r2SCAN + SOC run on Al1 N3 Ti4 [No. 194] (remark: The undoped crystal's own electrons and holes change the coefficient by 10 μV/K or more up to 10²¹ per cm³ at 300 K, up to 10²¹ at 600 K and up to 10²¹ at 900 K, and the second set's often at heavier doping and lower temperature too. Those values, of which some even have their sign reversed, hang on the overlap, and on giving electrons and holes the same relaxation time. r2SCAN can close a real gap. HSE06 gives these bands no gap) finished: intrinsic carrier density at room temperature = 4.2e+20 cm⁻³, intrinsic carrier density at 600 K = 6.2e+20 cm⁻³, intrinsic carrier density at 900 K = 9.4e+20 cm⁻³
HSE06 + SOC run on Ag2 Ge1 Hg1 Se2 Te2 [No. 5] finished: intrinsic carrier density at room temperature = 3.5e+14 cm⁻³, intrinsic carrier density at 600 K = 1.1e+17 cm⁻³, intrinsic carrier density at 900 K = 1.1e+18 cm⁻³
HSE06 + SOC run on ordered CdTe0.5Se0.5 [No. 115] finished: intrinsic carrier density at 600 K = 2.1e+14 cm⁻³, intrinsic carrier density at 900 K = 1.6e+16 cm⁻³
HSE06 + SOC run on Ag1 Bi1 O4 Zn1 [No. 74] finished: intrinsic carrier density at room temperature = 3.8e+16 cm⁻³, intrinsic carrier density at 600 K = 3.9e+18 cm⁻³, intrinsic carrier density at 900 K = 2.2e+19 cm⁻³
r2SCAN + SOC run on YPt2B [P6222] (remark: The undoped crystal's own electrons and holes change the coefficient by 10 μV/K or more up to 10²¹ per cm³ at 300 K, up to 10²¹ at 600 K and up to 10²¹ at 900 K, and the second set's often at heavier doping and lower temperature too. Those values, of which some even have their sign reversed, hang on the overlap, and on giving electrons and holes the same relaxation time. r2SCAN can close a real gap. HSE06 gives these bands no gap) finished: intrinsic carrier density at room temperature = 4.9e+20 cm⁻³, intrinsic carrier density at 600 K = 5.9e+20 cm⁻³, intrinsic carrier density at 900 K = 7.2e+20 cm⁻³
HSE06 + SOC run on Se3 Sn1 [No. 11] finished: intrinsic carrier density at room temperature = 2e+20 cm⁻³, intrinsic carrier density at 600 K = 2.5e+20 cm⁻³, intrinsic carrier density at 900 K = 3.2e+20 cm⁻³
r2SCAN + SOC run on La1 Mg1 Sn2 [No. 121] (remark: The undoped crystal's own electrons and holes change the coefficient by 10 μV/K or more up to 10²¹ per cm³ at 300 K, up to 10²¹ at 600 K and up to 10²¹ at 900 K, and the second set's often at heavier doping and lower temperature too. Those values hang on the overlap, and on giving electrons and holes the same relaxation time. r2SCAN can close a real gap. HSE06 gives these bands no gap) finished: intrinsic carrier density at room temperature = 3.4e+20 cm⁻³, intrinsic carrier density at 600 K = 4.1e+20 cm⁻³, intrinsic carrier density at 900 K = 5.1e+20 cm⁻³
r2SCAN + SOC run on LiSr2NH2 [Pnma] (remark: The holes are so heavy that they may hop rather than move in bands, which the calculation assumes) finished: intrinsic carrier density at 900 K = 2.5e+16 cm⁻³
HSE06 + SOC run on CdZnTe2 [P3m1] finished: intrinsic carrier density at 900 K = 2.5e+15 cm⁻³
r2SCAN + SOC run on Os1 Si1 Zr1 [No. 62] (remark: The undoped crystal's own electrons and holes change the coefficient by 10 μV/K or more up to 10²⁰ per cm³ at 300 K, up to 10²¹ at 600 K and up to 10²¹ at 900 K, and the second set's often at heavier doping and lower temperature too. Those values, of which some even have their sign reversed, hang on the overlap, and on giving electrons and holes the same relaxation time. HSE06 gives these bands a gap of 0.02 eV) finished: intrinsic carrier density at room temperature = 1.6e+20 cm⁻³, intrinsic carrier density at 600 K = 3.6e+20 cm⁻³, intrinsic carrier density at 900 K = 7e+20 cm⁻³
HSE06 + SOC run on Hf1 Se3 [No. 11] finished: intrinsic carrier density at 600 K = 4.8e+16 cm⁻³, intrinsic carrier density at 900 K = 1.2e+18 cm⁻³
r2SCAN + SOC run on Sc4Te5S [C2/m] (remark: The undoped crystal's own electrons and holes change the coefficient by 10 μV/K or more up to 10²¹ per cm³ at 300 K, up to 10²¹ at 600 K and up to 10²¹ at 900 K, and the second set's often at heavier doping and lower temperature too. Those values, of which some even have their sign reversed, hang on the overlap, and on giving electrons and holes the same relaxation time. r2SCAN can close a real gap) finished: intrinsic carrier density at room temperature = 3.2e+20 cm⁻³, intrinsic carrier density at 600 K = 3.8e+20 cm⁻³, intrinsic carrier density at 900 K = 4.7e+20 cm⁻³
HSE06 + SOC run on As [Cmce] finished: intrinsic carrier density at room temperature = 2.5e+16 cm⁻³, intrinsic carrier density at 600 K = 1.1e+18 cm⁻³, intrinsic carrier density at 900 K = 5.5e+18 cm⁻³
r2SCAN + SOC run on InVO4-V finished: intrinsic carrier density at 900 K = 2.8e+15 cm⁻³
HSE06 + SOC run on Al2 Ge1 Te1 [No. 122] finished: intrinsic carrier density at 900 K = 8.7e+15 cm⁻³
HSE06 + SOC run on BaSrAs6 [Cm] finished: intrinsic carrier density at room temperature = 3.6e+18 cm⁻³, intrinsic carrier density at 600 K = 2e+19 cm⁻³, intrinsic carrier density at 900 K = 4.5e+19 cm⁻³
HSE06 + SOC run on Ba6AsP3 [R3] finished: intrinsic carrier density at 900 K = 2.2e+16 cm⁻³
HSE06 + SOC run on As1 Ge1 P1 Zn1 [No. 9] finished: intrinsic carrier density at 900 K = 3.4e+15 cm⁻³
r2SCAN + SOC run on SrWON2 [P1] (remark: The undoped crystal's own electrons and holes change the coefficient by 10 μV/K or more up to 10¹⁹ per cm³ at 900 K, and the second set's often at heavier doping and lower temperature too. Those values hang on the gap, and on giving electrons and holes the same relaxation time. r2SCAN usually makes a gap too narrow. HSE06 gives these bands a gap of 1.41 eV) finished: intrinsic carrier density at 600 K = 5.1e+16 cm⁻³, intrinsic carrier density at 900 K = 1.5e+18 cm⁻³
r2SCAN + SOC run on Au1 Ba1 Sc1 Se3 [No. 11] (remark: The undoped crystal's own electrons and holes change the coefficient by 10 μV/K or more up to 10¹⁹ per cm³ at 600 K and up to 10²⁰ at 900 K, and the second set's often at heavier doping and lower temperature too. Those values, of which some even have their sign reversed, hang on the gap, and on giving electrons and holes the same relaxation time. r2SCAN usually makes a gap too narrow. HSE06 gives these bands a gap of 0.87 eV) finished: intrinsic carrier density at room temperature = 1e+16 cm⁻³, intrinsic carrier density at 600 K = 1.4e+18 cm⁻³, intrinsic carrier density at 900 K = 9.2e+18 cm⁻³
r2SCAN + SOC run on SrBiO3 [C2/m] (remark: The undoped crystal's own electrons and holes change the coefficient by 10 μV/K or more up to 10¹⁸ per cm³ at 600 K and up to 10¹⁹ at 900 K, and the second set's often at heavier doping and lower temperature too. Those values, of which some even have their sign reversed, hang on the gap, and on giving electrons and holes the same relaxation time. r2SCAN usually makes a gap too narrow. HSE06 gives these bands a gap of 0.97 eV) finished: intrinsic carrier density at room temperature = 6.8e+14 cm⁻³, intrinsic carrier density at 600 K = 4.1e+17 cm⁻³, intrinsic carrier density at 900 K = 4.6e+18 cm⁻³
HSE06 + SOC run on hexagonal HfB2 finished: intrinsic carrier density at room temperature = 1.4e+21 cm⁻³, intrinsic carrier density at 600 K = 1.4e+21 cm⁻³, intrinsic carrier density at 900 K = 1.5e+21 cm⁻³
r2SCAN + SOC run on Hf1 Se1 Si1 [No. 129] (remark: The undoped crystal's own electrons and holes change the coefficient by 10 μV/K or more up to 10²¹ per cm³ at 300 K, up to 10²¹ at 600 K and up to 10²¹ at 900 K, and the second set's often at heavier doping and lower temperature too. Those values, of which some even have their sign reversed, hang on the overlap, and on giving electrons and holes the same relaxation time. r2SCAN can close a real gap. HSE06 gives these bands no gap) finished: intrinsic carrier density at room temperature = 5.9e+20 cm⁻³, intrinsic carrier density at 600 K = 6.3e+20 cm⁻³, intrinsic carrier density at 900 K = 7.1e+20 cm⁻³
r2SCAN + SOC run on As4 Ga4 Hg1 S1 [No. 160] (remark: The undoped crystal's own electrons and holes change the coefficient by 10 μV/K or more up to 10¹⁸ per cm³ at 900 K, and the second set's often at heavier doping and lower temperature too. Those values hang on the gap, and on giving electrons and holes the same relaxation time. r2SCAN usually makes a gap too narrow. HSE06 gives these bands a gap of 1.01 eV) finished: intrinsic carrier density at room temperature = 1.3e+13 cm⁻³, intrinsic carrier density at 600 K = 1.6e+16 cm⁻³, intrinsic carrier density at 900 K = 2.5e+17 cm⁻³
HSE06 + SOC run on As4 Hf2 Ni1 Pd3 Zr1 [No. 6] finished: intrinsic carrier density at room temperature = 1.9e+20 cm⁻³, intrinsic carrier density at 600 K = 2.5e+20 cm⁻³, intrinsic carrier density at 900 K = 3.4e+20 cm⁻³
HSE06 + SOC run on Ba3 Cd2 Sb4 [No. 12] finished: intrinsic carrier density at room temperature = 4.8e+19 cm⁻³, intrinsic carrier density at 600 K = 8.4e+19 cm⁻³, intrinsic carrier density at 900 K = 1.2e+20 cm⁻³
HSE06 + SOC run on BaPt [P63/mmc] finished: intrinsic carrier density at room temperature = 4.4e+20 cm⁻³, intrinsic carrier density at 600 K = 5e+20 cm⁻³, intrinsic carrier density at 900 K = 6.1e+20 cm⁻³
r2SCAN + SOC run on Ba3 S5 Ti1 [No. 140] finished: intrinsic carrier density at 900 K = 8.7e+15 cm⁻³
HSE06 + SOC run on ZnP4 [P41212] finished: intrinsic carrier density at 900 K = 3.7e+16 cm⁻³
r2SCAN + SOC run on Cu3 Nb1 S2 Se2 [No. 35] finished: intrinsic carrier density at 900 K = 1.3e+16 cm⁻³
r2SCAN + SOC run on B4 C1 Dy2 [No. 71] (remark: The undoped crystal's own electrons and holes change the coefficient by 10 μV/K or more up to 10²¹ per cm³ at 300 K, up to 10²¹ at 600 K and up to 10²¹ at 900 K, and the second set's often at heavier doping and lower temperature too. Those values, of which some even have their sign reversed, hang on the overlap, and on giving electrons and holes the same relaxation time. r2SCAN can close a real gap) finished: intrinsic carrier density at room temperature = 2.3e+21 cm⁻³, intrinsic carrier density at 600 K = 2.4e+21 cm⁻³, intrinsic carrier density at 900 K = 2.5e+21 cm⁻³
r2SCAN + SOC run on rutile SnO2 [No. 136] finished: intrinsic carrier density at 900 K = 6.9e+14 cm⁻³